{"compound": "CdZnGa₄O₈", "space_group": "F-43m, cubic", "method": "GFN1-xTB (tight binding)", "bulk modulus B0 [GPa]": 87}
{"compound": "ZrSnTe4", "space_group": "P-3m1", "system": "+1% biaxial strain in the (0001) plane, other dimensions held", "method": "rVV10", "electronic density of states near the Fermi level (within about 0.2 eV) [states/eV per atom]": 0.394}